Simulation summary

Q: What does HSE06 + SOC give for holes in tetragonal B2CS [I-42d]?
A: The highest power factor normalised by the relaxation time at room temperature is 8.3 ×10¹⁰ W/(m K² s), the highest power factor normalised by the relaxation time at 600 K is 27 ×10¹⁰ W/(m K² s) and the highest power factor normalised by the relaxation time at 900 K is 56 ×10¹⁰ W/(m K² s).

Q: What does r²SCAN give for half-Heusler BiCoHf (at T = 300 K)?
A: The frequency at which the normalised accumulated lattice thermal conductivity for 100 nm crystallites reaches 50% is 88 cm⁻¹ and the frequency at which the normalised accumulated lattice thermal conductivity for 100 nm crystallites reaches 90% is 138 cm⁻¹.

Task: estimate the r²SCAN result for triclinic Li4O5Te [P-1].
Answer: high-frequency relative permittivity 3.20, ionic part of the relative permittivity 13.7, n 1.79, linear birefringence 0.080, below-bandgap Fresnel reflectance 0.080 and electronic polarizability volume 9.20 Å³ per formula unit

Task: estimate the r²SCAN result for chalcopyrite cadmium silicon arsenide [I-42d].
Answer: S11 + S12 at 0 K 11.6 1/TPa, 0 K compliance matrix element S13 -7.13 1/TPa and 0 K compliance matrix element S33 20.2 1/TPa

Task: estimate the r²SCAN result for orthorhombic Hf2NTi [Immm].
Answer: superconducting transition temperature for μ* = 0.10 0.19 K and superconducting transition temperature for μ* = 0.16 0.00 K

Task: estimate the HSE06 + SOC result for n-type carriers in rhombohedral ClHLu [R-3m].
Answer: Seebeck coefficient at 900 K and a carrier concentration of 1e+18 cm⁻³ -32 uV/K, Seebeck coefficient at 900 K and a carrier concentration of 1e+19 cm⁻³ -32 uV/K, Seebeck coefficient at 900 K and a carrier concentration of 1e+20 cm⁻³ -35 uV/K and Seebeck coefficient at 900 K and a carrier concentration of 1e+21 cm⁻³ -46 uV/K

Task: estimate the r²SCAN result for orthorhombic Hf2K2O5 [Pnna].
Answer: rms vibrational amplitude of O in the a direction at 298 K 0.089 Å, rms displacement u_rms of O along [010] at T = 298 K 0.087 Å and u_rms of O along c at 298 K 0.088 Å

Task: estimate the r²SCAN result for Cs3AuSi4 [Pmmn] (at 300 K).
Answer: lattice thermal conductivity along the a axis within a single 100 nm grain 0.41 W/m·K, κ_L ∥ b (within one 100 nm grain) 0.28 W/m·K and lattice thermal conductivity along the c axis within a single 100 nm grain 0.61 W/m·K

Q: What does r²SCAN give for orthorhombic lithium sodium tetraborate [Fdd2]?
A: The piezoelectric stress coefficient e_33 maximized over crystal orientation is 0.35 C/m², the maximum d_33 over all directions is 11.4 pC/N, the highest piezoelectric d constant for shear deformation is 15.8 pC/N, the absolute value of the hydrostatic piezoelectric charge coefficient is 2.8 pC/N, the maximum longitudinal piezoelectric voltage coefficient g_33* is 186 mV m/N and the largest squared electromechanical coupling coefficient for thickness vibration is 2.9 %.

Task: estimate the HSE06 + SOC result for holes in monoclinic BaO6Sr5 [C2/m].
Answer: highest power factor normalised by the relaxation time at room temperature 31 ×10¹⁰ W/(m K² s), highest power factor normalised by the relaxation time at 600 K 45 ×10¹⁰ W/(m K² s) and highest power factor normalised by the relaxation time at 900 K 50 ×10¹⁰ W/(m K² s)

Q: What does r²SCAN give for trigonal Al2S14SiY6 [P3] (at T = 300 K)?
A: The lattice thermal conductivity along the a axis within a single 100 nm grain is 1.2 W/m·K, the κ_L ∥ b (within one 100 nm grain) is 1.2 W/m·K and the lattice thermal conductivity along the c axis within a single 100 nm grain is 1.4 W/m·K.

Q: What does r2SCAN+U + SOC give for holes in orthorhombic Li2NiO2 [Immm]?
A: The Seebeck coefficient at room temperature and a carrier concentration of 1e+18 cm⁻³ is 721 uV/K, the Seebeck coefficient at room temperature and a carrier concentration of 1e+19 cm⁻³ is 523 uV/K, the Seebeck coefficient at room temperature and a carrier concentration of 1e+20 cm⁻³ is 328 uV/K and the Seebeck coefficient at room temperature and a carrier concentration of 1e+21 cm⁻³ is 157 uV/K.